DFT results

With HSE06 hybrid DFT, we obtain for a (101̄0)-oriented film of CuNiSr₂ (roughly 7 angstroms thick, using the ordered phase's crystallographic axes, outermost copper atoms replaced by silver) (remark: doubtful) an electronic density of states near the Fermi level (within about 0.2 eV) of 0.607 states/eV per atom. With HSE06 hybrid DFT, we obtain for the (110) surface of Hf3Te [I-4] (7.9 Å film) (remark: doubtful: it includes the strain energy of another functional's geometry) an E_surf of 1.22 J m⁻². With r2SCAN meta-GGA, we obtain for the (101) surface of CaCl2 [P42/mnm] (13.9 Å film) an EA of 1.79 eV. Calculations on a MnFe₂GeN(1 0 0) slab [I4/mcm, no. 140] (7.7 Å thin film) with HSE06 hybrid DFT (remark: not the ground state; doubtful) yield an electron work function of 3.55 eV. Calculations on Y substituting for In in a sheet of InCl3 (1 in 8) with mTASK yield an ionization potential of 8.90 eV. With GAM, we obtain for substitutional Cd on the Zn site in TiZnSiO₅ [Cc, no. 9] (1/4 substitution) (remark: doubtful: it includes the strain energy of another functional's geometry) a ΔE_sub of 0.60 eV. With GGA-PBEsol, we obtain for a paramontroseite vanadium dioxide(1 0 0) slab (18.5 Å thin film) a calculated band gap of 0.00 eV. Experimentally, bulk VO2 (monoclinic, P21/c) has a band gap of 0.7 eV (low-temperature semiconducting phase). Calculations on a Co₂TiSc(1 1 0) slab [Fm3̄m, no. 225] (6.4 Å thin film) with GGA-PBEsol yield a magnetic moment per atom of 0.00 Bohr magnetons per atom. Calculations on substitutional Ge on the In site in ordered In₀.₄Al₀.₆P [C2, no. 5] (1/6 substitution) with GGA-PBEsol (remark: doubtful: the moment doesn't fit the electron count, so bands are partly filled on this k-mesh) yield a calculated largest spacing between adjacent energy levels near the Fermi level of 1.399 eV and a calculated HOMO-LUMO gap of 0.000 eV. With r2SCAN meta-GGA, we obtain for an IrScY(0 0 1) slab [Pnma, no. 62] (4.3 Å thin film) a mean nearest-neighbor separation of 2.641 Å, a slab thickness between the outermost nuclei of 2.638 Å and a shortest nearest-neighbor distance of 2.583 Å. Calculations on a TaZr₂C₂N(112̄0) slab [P3m1, no. 156] (4.8 Å thin film) with r2SCAN meta-GGA yield a mean nearest-neighbor separation of 2.170 Å, a slab thickness between the outermost nuclei of 3.290 Å and a shortest nearest-neighbor distance of 2.070 Å. Calculations on Sn3Ge13 [Cm] with DFT-LDA yield an electronic density of states near the Fermi level (within about 0.4 eV) of 0.126 states/eV per atom. Calculations on an AlCuNb(1 0 0) slab [I4mm, no. 107] (7.2 Å thin film) with BEEF-vdW (remark: doubtful: it includes the strain energy of another functional's geometry) yield an E_surf of 2.23 J m⁻². Calculations on Li substituting for Ga in zinc-blende GaN [F-43m] (1 in 16) with BLYP+D3(BJ) (remark: doubtful: the moment doesn't fit the electron count, so bands are partly filled on this k-mesh) yield a total magnetic moment per cell of 0.889 Bohr magnetons and a largest single-site spin moment (m_max) of 0.130 Bohr magnetons. Calculations on AlCo₄Ti₃ [P4/mmm, no. 123] with vdW-DF yield an electronic density of states near the Fermi level (within about 0.4 eV) of 0.833 states/eV per atom, a spin polarisation near the Fermi level of 24.58 % and a largest single-site spin moment (m_max) of 0.765 Bohr magnetons. With r2SCAN+SOC, we obtain for a (1 1 0) slab of Pt (platinum) [I4/mmm, no. 139] (7.1 Å thin film) an electronic density of states near the Fermi level (within about 0.2 eV) of 1.529 states/eV per atom. With MVS, we obtain for Li2AgAsSe4 [I-42m] an electron effective mass of 0.46 m_e. Calculations on GaZnAg₃Mg [P2₁/m, no. 11] with PET-OMAD-S (machine-learned potential) yield an E_f of -0.10 eV atom⁻¹. Calculations on substitutional Ga on the Ge site in Ag₂GeTe₃ [Cc, no. 9] (1/6 substitution) with HSE06 hybrid DFT (remark: doubtful: it includes the strain energy of another functional's geometry) yield a ΔE_sub of -0.59 eV. Calculations on a neutral O-site vacancy (next to 1 Hf and 2 Ti) in Ti₂WHfO₈ [C222, no. 21] (36-atom supercell) with DFT-LDA yield an electronic density of states near the Fermi level (within about 0.4 eV) of 0.600 states/eV per atom, a spin polarisation near the Fermi level of 28.86 %, a total magnetic moment per cell of 3.82 Bohr magnetons and a largest single-site spin moment (m_max) of 0.617 Bohr magnetons. With HISS, we obtain for an Al₃Cu₂NiHfSc₂(0 1 0) slab [Amm2, no. 38] (17.9 Å thin film) a calculated band gap of 0.00 eV. With r2SCAN meta-GGA, we obtain for substitutional Zn on the Cd site (site 1 of 3) in ordered Cd₀.₃₇₅Hg₀.₆₂₅Se [Pm, no. 6] (1/6 substitution) a ΔE_sub of -0.05 eV. With HSE06 hybrid DFT, we obtain for substitutional Si on the Ga site in ordered LiIn₀.₅Ga₀.₅Se₂ [I4̄, no. 82] (1/5 substitution) a calculated largest spacing between adjacent energy levels near the Fermi level of 2.740 eV and a calculated HOMO-LUMO gap of 0.000 eV. Calculations on the (101) surface of Y5PtZn4 [P4/mmm] (6.9 Å film) with HSEsol yield an electron work function of 3.42 eV.